| compound | symmetry | functional | result | lab value |
|---|---|---|---|---|
| LaFe2In | Pmma | r2SCAN meta-GGA | field gradient Vzz (La) 2.67 ×10²¹ V/m²; field gradient's asymmetry (La) 0.29; quadrupole coupling size (La) 13.3 MHz; highest NQR line (La) 2.83 MHz; field gradient Vzz (In) 3.95 ×10²¹ V/m²; field gradient's asymmetry (In) 0.86 | - |
| ordered V2Ge0.5Si0.5C | P-6m2 | r2SCAN meta-GGA | mean Bader charge (V) 1.26 e; mean Bader charge (Ge) -0.78 e; mean Bader charge (Si) -0.78 e; mean Bader charge (C) -1.74 e | - |
| EuSi2O2N2 | P1 | r2SCAN meta-GGA | elastic constant (C24) 0.2 GPa; elastic constant (C25) -1.9 GPa; elastic constant (C26) 4.1 GPa; elastic constant (C34) 0.2 GPa; elastic constant (C35) -13.1 GPa; elastic constant (C36) 3.3 GPa | - |
| Cd(NH3)2Cl2 (diamminecadmium chloride) | C2/m | r²SCAN+rVV10 | energy above hull 0.0 meV/atom; cohesive energy 3.24 eV/atom; density 2.77 g/cm³ | - |
| K3WO3F3 | R3 | HSE06 hybrid DFT | calculated least direct gap 6.21 eV; calculated band gap with spin-orbit coupling 6.13 eV; calculated least direct gap with spin-orbit coupling 6.13 eV | K3WO3F3 (monoclinic, Cm): band gap = 4.3 eV (298 K, minimum energy of interband transitions) |
| SrMgSe2 | R-3m | r²SCAN + spin-orbit coupling | valence split off energy 0.40 eV; valence spin splitting 0.00 meV; valence spin splitting coefficient α 0.00 eV Å; conduction spin splitting 0.00 meV; conduction spin splitting coefficient α 0.00 eV Å | - |
| Nb2Se3 | C2/m | r2SCAN meta-GGA | elastic constant (C44) 60.7 GPa; elastic constant (C55) 40.1 GPa; elastic constant (C66) 51.1 GPa; elastic constant (C15) -14.9 GPa; elastic constant (C25) -25.7 GPa; elastic constant (C35) -30.3 GPa | - |
| LaAu4Sn12 | Im-3 | r2SCAN meta-GGA | field gradient Vzz (La) 0.00 ×10²¹ V/m²; field gradient Vzz (Sn) -6.26 ×10²¹ V/m²; field gradient's asymmetry (Sn) 0.79 | - |
| CsSmTiS4 | P2_1/m | r²SCAN+rVV10 | mean Bader charge (Cs) 0.84 e; mean Bader charge (Sm) 1.96 e; mean Bader charge (Ti) 1.77 e; mean Bader charge (S) -1.14 e | - |
| Mg6ZnAl2 | P-62m | r2SCAN meta-GGA | field gradient Vzz (Zn) 3.21 ×10²¹ V/m²; field gradient's asymmetry (Zn) 0.00; quadrupole coupling size (Zn) 9.46 MHz; highest NQR line (Zn) 2.84 MHz; field gradient Vzz (Al) 2.11 ×10²¹ V/m²; field gradient's asymmetry (Al) 0.00 | - |
| Sr4PtAu | P4/mmm | r2SCAN meta-GGA | shear modulus 8.5 GPa; Young's modulus 23.3 GPa; Poisson ratio 0.37; density 5.87 g/cm³; hydrostatic bulk modulus 31.0 GPa; universal anisotropy index 9.5 | - |
| Y8RhGe3Te4 | R-3m | r²SCAN+rVV10 | plasma frequency 1.89 eV; rms Fermi velocity 2.78 ×10⁵ m/s; resistivity times mean free path 40.6 ×10⁻¹⁶ Ω m²; lowest plasma frequency 1.88 eV; highest plasma frequency 1.90 eV; resistivity times mean free path along best axis 39.8 ×10⁻¹⁶ Ω m² | - |
| Sn5Se7 | C2/m | r²SCAN+rVV10 | states at the Fermi level per eV per atom of its element (Sn 5s) 0.13; states at the Fermi level per eV per atom of its element (Sn 5p) 0.040; states at the Fermi level per eV per atom of its element (Se 4p) 0.18 | - |
| Nb4WIr5 | P4/mmm | r2SCAN meta-GGA | permittivity at 633 nm (ε1) 12; permittivity at 633 nm (ε2) 25 | - |
| NaZnVCl6 | P-31c | r²SCAN+U | net magnetic moment 0.00 μB per atom | - |
| AcAgOS | P4/nmm | r2SCAN meta-GGA | mean Bader charge (Ag) 0.31 e; mean Bader charge (Ac) 2.20 e; mean Bader charge (O) -1.44 e; mean Bader charge (S) -1.07 e | - |
| Mg2Mn3O8 | C2/m | r²SCAN+U | Neel temperature 28 K; mean field temperature 77 K; Curie Weiss temperature 51 K; magnon bandwidth 21 meV; fastest magnon speed 1.3 km/s | - |
| Sr2HoOsO6 | C2/m | r²SCAN shifted to the HSE06 gap | refractive index at long wavelengths 2.15; electronic permittivity 4.61; refractive index at 589 nm 2.27; birefringence at long wavelengths 0.049; birefringence at 589 nm 0.093; onset of direct absorption at 1 per μm 2.84 eV | - |
| CrFeCoGe | Imm2 | r2SCAN meta-GGA | elastic constant (C44) 165 GPa; elastic constant (C55) 124 GPa; elastic constant (C66) 74.8 GPa | - |
| SrLaAuS3 | Cmcm | r2SCAN meta-GGA | quadrupole coupling size (La) 13.2 MHz; highest NQR line (La) 2.67 MHz | - |
| CuBSe2 | C2/m | r2SCAN meta-GGA | elastic constant (C11) 122 GPa; elastic constant (C12) 33.5 GPa; elastic constant (C13) 25.4 GPa; elastic constant (C22) 54.8 GPa; elastic constant (C23) 20.8 GPa; elastic constant (C33) 64.9 GPa | - |
| TaVFe4 | F-43m | r2SCAN meta-GGA | mean Bader charge (Ta) 0.89 e; mean Bader charge (V) 0.94 e; mean Bader charge (Fe) -0.46 e | - |
| Ce3CmZr4O14 | R-3m | r²SCAN+U | other spins edge below the valence band top 2.65 eV; other spins edge above the conduction band bottom 0.09 eV | - |
| Hf6MoIr5 | Cmmm | r2SCAN meta-GGA | interband ε2 (3 eV) 16; interband ε2 (5 eV) 13 | - |
| RbPbP | P3m1 | r2SCAN meta-GGA | r2SCAN gap without the coupling 0.73 eV | - |
| ordered Hf0.5Zr0.5PdCuAl | P-4m2 | r2SCAN meta-GGA | mean Bader charge (Hf) 1.64 e; mean Bader charge (Zr) 1.59 e; mean Bader charge (Pd) -1.83 e; mean Bader charge (Cu) -0.84 e; mean Bader charge (Al) 1.05 e | - |
| Mg5Bi2 | C2/c | r²SCAN+rVV10 | field gradient Vzz (Bi) -14.1 ×10²¹ V/m²; field gradient's asymmetry (Bi) 0.35; quadrupole coupling size (Bi) 144 MHz; highest NQR line (Bi) 23.8 MHz | - |
| C26H24N6O8 | P-1 | r²SCAN+rVV10 | mean Bader charge (C) 0.29 e; mean Bader charge (H) 0.17 e; mean Bader charge (O) -0.89 e; mean Bader charge (N) -0.75 e | - |
| SrAl2Te4 | I4/m | r²SCAN+rVV10 | mean Bader basin volume (Sr) 24.3 Å³; mean Bader basin volume (Al) 8.0 Å³; mean Bader basin volume (Te) 49.5 Å³ | - |
| V4Mo2C3As3 | C2/c | r2SCAN meta-GGA | resistivity times mean free path along worst axis 16.7 ×10⁻¹⁶ Ω m² | - |
| CsPb(BF4)3 | Cm | r2SCAN meta-GGA | mean Bader charge (Cs) 0.97 e; mean Bader charge (Pb) 1.70 e; mean Bader charge (B) 2.52 e; mean Bader charge (F) -0.85 e | - |
| Y6MgZn5 | Immm | r2SCAN meta-GGA | mean interband ε2 from 800 to 2500 nm 17 | - |